{"compound": "porous organosilicate glass (SiCOH) with two methyl groups to three Si (modelled as Si27C18O45H54)", "system": "one HF molecule, at one cell's lowest site, centred 2.24 Å from the nearest atom of the undisturbed glass, closest contact H to O 1.64 Å", "method": "r2SCAN+rVV10", "remark": "not checked against measurements; the glass is a bond-switching model", "insertion energy (from the gas phase, negative when bound) [eV]": -0.53, "zero-point correction to the dissolution energy [eV]": 0.07}
{"compound": "CuAl2", "space_group": "I4/mcm", "system": "Ge on Cu's site", "method": "optB86b-vdW on r2SCAN geometries", "remark": "not checked against measurements", "Ge impurity formation energy, referenced to bulk Ge and bulk Cu [eV]": 0.99}
{"compound": "an extra Ru atom in hydrogenated amorphous silicon, with 10% H", "system": "charge +1, Fermi level at mid-gap, mean over cells' lowest sites", "method": "r2SCAN+rVV10 on r2SCAN geometries", "remark": "not checked against measurements; a learned potential made the glass; an electronic state is unsure; charge or spin leaves the guest in some cells; the glass settled further in some cells", "solution energy relative to bulk Ru [eV]": -0.22, "solution energy relative to a free Ru atom [eV]": -6.89}
{"compound": "amorphous SiOCN with 11 at.% H (Si₄₀O₄₀N₁₈C₁₀H₁₄ model)", "system": "one CO2 molecule, lowest-energy site in one cell, centered 2.66 Å from the nearest atom of the pristine glass, shortest contact O–H 2.09 Å", "method": "r2SCAN+rVV10", "remark": "not checked against measurements; the glass is a bond-switching model; for the intact gas, which may also react with the glass", "insertion energy (from the gas phase, negative when bound) [eV]": -0.50, "zero-point correction to the dissolution energy [eV]": 0.03}
{"compound": "hexagonal Ti₅Si₃", "space_group": "P6₃/mcm, No. 193", "system": "Ni at the Ti position, lowest of the nonequivalent sites, elemental-reference or zero-vacancy-energy bounds for the rich limits, equilibrium with other compounds disregarded", "method": "PBEsol on r2SCAN geometries", "remark": "not checked against measurements; a lower electronic state may exist", "heat of solution of bulk nickel at the Ti-rich limit [eV]": 0.89, "heat of solution of bulk nickel at the Si-rich limit [eV]": -0.45}
{"compound": "NiAl", "space_group": "Pm-3m", "system": "Pt on Al's site", "method": "optB86b-vdW on r2SCAN geometries", "remark": "not checked against measurements", "Pt impurity formation energy, referenced to bulk Pt and bulk Al [eV]": 0.67}
{"compound": "interstitially incorporated Li in H-containing amorphous SiOCN (11% H)", "system": "charge 0 e, most stable site in each amorphous cell, cell-averaged", "method": "r2SCAN+rVV10 on r2SCAN geometries", "remark": "not checked against measurements; the glass is a bond-switching model; charge or spin leaves the guest in some cells", "solution energy relative to bulk Li [eV]": -0.13, "solution energy relative to a free Li atom [eV]": -1.75}
{"compound": "orthorhombic TiSi₂", "space_group": "Fddd, No. 70", "system": "Mo at the Ti position", "method": "r²SCAN", "remark": "not checked against measurements", "Mo impurity formation energy, referenced to bulk Mo and bulk Ti [eV]": 0.13}
{"compound": "an extra Ir atom in hydrogenated amorphous silicon nitride (SiN:H) with 20% H", "system": "charge 0, mean over cells' lowest sites", "method": "HSE06 on r2SCAN geometries", "remark": "not checked against measurements; the glass is a bond-switching model", "solution energy relative to a free Ir atom [eV]": -4.94}
{"compound": "interstitially incorporated Al in amorphous GeO₂", "system": "charge +1, Fermi level at the gap centre, ⟨lowest-energy site⟩ averaged over the simulation cells", "method": "HSE06 on r2SCAN geometries", "remark": "not checked against measurements; a learned potential made the glass", "solution energy relative to a free Al atom [eV]": -7.77}
{"compound": "interstitially incorporated Cu in amorphous La₂Si₂O₇", "system": "charge +1, Fermi level at the gap centre, ⟨lowest-energy site⟩ averaged over the simulation cells", "method": "r2SCAN+rVV10 on r2SCAN geometries", "remark": "not checked against measurements; a learned potential made the glass; the glass settled further in some cells", "solution energy relative to bulk Cu [eV]": 0.62, "solution energy relative to a free Cu atom [eV]": -3.51}
{"compound": "cubic Ni₃Si", "space_group": "Pm3̄m, No. 221", "system": "C bound to the Ni vacancy, C coordinated by 5 Ni, vacancy formation energy included, C from CH₄ releasing H₂, removed Ni referenced to elemental Ni", "method": "r2SCAN+rVV10 on rescaled r2SCAN geometries", "remark": "not checked against measurements", "dissolution energy neglecting zero-point vibrations [eV]": 3.92, "ZPE-corrected solution energy (ZPE from r2SCAN) [eV]": 3.39}
{"compound": "P2O5-SiO2 glass with an atomic ratio Si:P of 8:1 (model composition Si₃₂P₄O₇₄)", "system": "one Ne atom, lowest-energy site in one cell, centered 3.08 Å from the nearest atom of the pristine glass, shortest contact Ne–O 3.09 Å", "method": "PBE0-D3(BJ) on r2SCAN+rVV10 geometries", "remark": "not checked against measurements; the glass is a bond-switching model", "insertion energy (from the gas phase, negative when bound) [eV]": -0.09}
{"compound": "cubic HfN", "space_group": "Fm3̄m, No. 225", "system": "Si at the N position, chemical potentials bounded by the elemental phases or spontaneous vacancy formation, competing compounds not considered", "method": "PBEsol on r2SCAN geometries", "remark": "not checked against measurements", "heat of solution of bulk silicon at the Hf-rich limit [eV]": 2.56, "heat of solution of bulk silicon at the N-rich limit [eV]": 4.46}
{"compound": "orthorhombic IrSi", "space_group": "Pnma, No. 62", "system": "O bound to the Si vacancy, relative to the vacancy-free host, O adjacent to 2 Si and 1 Ir, H₂O as O source and H₂ as by-product, pure Si as reservoir for the removed Si", "method": "r²SCAN", "remark": "not checked against measurements", "dissolution energy neglecting zero-point vibrations [eV]": 4.88, "zero-point-corrected energy of solution ΔE_sol [eV]": 4.65}
{"compound": "interstitially incorporated Rh in amorphous InGaZnO₄", "system": "charge +3, Fermi level at the gap centre, ⟨lowest-energy site⟩ averaged over the simulation cells", "method": "PBEsol on r2SCAN geometries", "remark": "not checked against measurements; a learned potential made the glass", "solution energy relative to bulk Rh [eV]": -0.46, "solution energy relative to a free Rh atom [eV]": -7.14}
{"compound": "cubic Ni₃Al", "space_group": "Pm3̄m, No. 221", "system": "B at an interstitial site, B in its ground-state site, adjacent to 6 Ni, reference state: alpha-rhombohedral boron", "method": "RPBE on rescaled r2SCAN geometries", "remark": "not checked against measurements; run without spin, though r2SCAN would give the crystal moments", "dissolution energy neglecting zero-point vibrations [eV]": -0.86}
{"compound": "extra Ga atom in ordinary-density amorphous SiO₂ built by bond switching", "system": "charge +1, Fermi level at the gap centre, ⟨lowest-energy site⟩ averaged over the simulation cells", "method": "HSE06 on r2SCAN geometries", "remark": "not checked against measurements; the glass is a bond-switching model", "solution energy relative to a free Ga atom [eV]": -2.00}
{"compound": "interstitially incorporated Rh in amorphous ZrB₂", "system": "initially placed in the largest voids and relaxed, averaged over sites", "method": "r²SCAN", "remark": "not checked against measurements; a learned potential made the glass", "solution energy relative to bulk Rh [eV]": -0.78}
{"compound": "TiAl3", "space_group": "I4/mmm", "system": "Ni on Al's site, the lowest of the inequivalent sites", "method": "RPBE on r2SCAN geometries", "remark": "not checked against measurements", "Ni impurity formation energy, referenced to bulk Ni and bulk Al [eV]": 0.39}
{"compound": "an extra Ni atom in amorphous CaMgSi2O6", "system": "charge 0, mean over cells' lowest sites", "method": "HSE06 on r2SCAN geometries", "remark": "not checked against measurements; a learned potential made the glass", "solution energy relative to a free Ni atom [eV]": -1.49}
{"compound": "interstitially incorporated Li in amorphous InGaZnO₄", "system": "charge +1, Fermi level at the gap centre, ⟨lowest-energy site⟩ averaged over the simulation cells", "method": "PBEsol on r2SCAN geometries", "remark": "not checked against measurements; a learned potential made the glass", "solution energy relative to bulk Li [eV]": -3.44, "solution energy relative to a free Li atom [eV]": -5.12}
{"compound": "Al3Sc", "space_group": "Pm-3m", "system": "Au on Sc's site, rich limits set by the pure elements or spontaneous vacancies, ignoring other compounds", "method": "PBEsol on r2SCAN geometries", "remark": "not checked against measurements", "heat of solution of bulk gold at the Al-rich limit [eV]": 0.50, "heat of solution of bulk gold at the Sc-rich limit [eV]": 2.39}
{"compound": "cubic CoSi", "space_group": "P2₁3, No. 198", "system": "C bound to the Si vacancy, C coordination: 7 Co, incl. E_f(V_Si) vs. elemental Si, C source: CH₄, H₂ released", "method": "r2SCAN+rVV10 on rescaled r2SCAN geometries", "remark": "not checked against measurements", "dissolution energy neglecting zero-point vibrations [eV]": 5.33, "ZPE-corrected solution energy (ZPE from r2SCAN) [eV]": 4.73}